compound; system; method; quadrupole coupling eQVzz/h of ⁶⁹Ga [MHz]; field-gradient asymmetry η; net spin on the atom (in its Voronoi cell) [electrons]; net s spin on the atom (in its PAW sphere) [electrons]; net p spin on the atom (in its PAW sphere) [electrons]; net d spin on the atom (in its PAW sphere) [electrons]
wurtzite GaN; Mn replacing Ga complexed with F replacing N, charge +2, spin 2, about Cs symmetry, nucleus: Ga with 4 N at 1.93 to 1.97 Å, 3.02 Å from the atom with the most spin, mean of 2 alike; HSE06 hybrid DFT; 9.62; 0.75; 0.010; 0.003; 0.005; 0.002